Calculated properties

| formula | space group | lab value | theory | result |
|---|---|---|---|---|
| O1 Pd2 Zr4 | Fd-3m, No. 227 | - | r²SCAN | mass density 8.07 g cm⁻³; energy above the lowest-energy combination of other phases 3 meV atom⁻¹; atomisation energy per atom 6.07 eV per atom; D(E_F) 0.87 per eV per atom |
| Na2 S3 Sn1 | Cmc21, No. 36 | Na2 S3 Sn1 (α (low-temperature), monoclinic, C2/c): density 3.39 g/cm³ (experimental density) | r²SCAN | mass density 2.67 g cm⁻³; energy above the lowest-energy combination of other phases 45 meV atom⁻¹; atomisation energy per atom 3.37 eV per atom |
| Hg1 Te2 Y3 | Immm, No. 71 | - | r²SCAN+rVV10 | mass density 6.96 g cm⁻³; energy above the lowest-energy combination of other phases 9 meV atom⁻¹; atomisation energy per atom 4.38 eV per atom; D(E_F) 0.38 per eV per atom |
| As1 Co1 S1 | Pmn21, No. 31 | As1 Co1 S1 (cobaltite, Pca21): density 6.335 g/cm³ (calculated from X-ray cell) | r²SCAN | mass density 6.25 g cm⁻³; energy above the lowest-energy combination of other phases -65 meV atom⁻¹; atomisation energy per atom 4.00 eV per atom |
| As3 S1 Sc4 | Pm-3m, No. 221 | - | r²SCAN | mass density 4.57 g cm⁻³; energy above the lowest-energy combination of other phases 4 meV atom⁻¹; atomisation energy per atom 5.21 eV per atom; D(E_F) 0.24 per eV per atom |
| B2 Co1 Ta1 | Pnma, No. 62 | - | PBEsol | mass density 11.65 g cm⁻³; energy above the lowest-energy combination of other phases 13 meV atom⁻¹; D(E_F) 0.38 per eV per atom |
| LiMgCd | Cmcm | - | r²SCAN | mass density 4.11 g cm⁻³; atomisation energy per atom 1.65 eV per atom; D(E_F) 0.266 per eV per atom |
| perovskite TbScO3 | - | - | r²SCAN | mass density 6.79 g cm⁻³; energy above the lowest-energy combination of other phases 4 meV atom⁻¹ |
| MgCd2Te3 | Cc | - | r²SCAN+rVV10 | mass density 5.11 g cm⁻³; energy above the lowest-energy combination of other phases 1 meV atom⁻¹; atomisation energy per atom 2.67 eV per atom |
| BaCaMgP2 | Cmc21 | - | r²SCAN+rVV10 | mass density 3.34 g cm⁻³; energy above the lowest-energy combination of other phases -33 meV atom⁻¹; atomisation energy per atom 3.95 eV per atom |
| Br6 Cs1 Mo1 | R-3m, No. 166 | - | r²SCAN+U+rVV10 | mass density 4.44 g cm⁻³; energy above the lowest-energy combination of other phases 116 meV atom⁻¹ |
| Ca1 Cu3 Y1 | Cmcm, No. 63 | - | r²SCAN | mass density 5.18 g cm⁻³; energy above the lowest-energy combination of other phases 29 meV atom⁻¹; atomisation energy per atom 3.74 eV per atom; D(E_F) 0.64 per eV per atom |